First-principles data

orthorhombic O₃RhY (Pnma) was studied in r2SCAN+rVV10, where its net magnetic moment equals 0.00 μB per atom.
Within r2SCAN+rVV10, Pb7EuTh8Cl48 (P-3) is found to have a shear modulus of 8 GPa and a Young's modulus of 21 GPa.